Simulation summary

DFT (r2SCAN) gives a Zn atom (bonded to 4 O; 3.45 Å from the defect) at interstitial H (charge -1; as H on metal; nearest metals In at 1.9 Å, In at 2.1 Å, Ga at 3.1 Å, Ga at 3.1 Å and Zn at 3.4 Å) in reduced-density amorphous InGaZnO4 (ρ = 5.24 g cm⁻³) (remark: such values missed their lab check; a learned potential made the glass; usually not the lowest form at this charge) a ⁶⁷Zn C_Q of -25.1 MHz and a η (EFG) of 0.56.